First-principles data

According to r²SCAN, rhombohedral AgPd in R3̄m has an average volume per atom of 16.0 Å3/atom. At the r²SCAN level, Mg3MoO4(SO4)2 in I41/amd shows an average volume per atom of 11.0 Å3/atom. According to r²SCAN+U, cubic Mo₄ZnMgO₈ in F4̄3m has an average volume per atom of 12.1 Å3/atom. According to r²SCAN, orthorhombic MoLaB₄ in Pbam has an average volume per atom of 11.6 Å3/atom.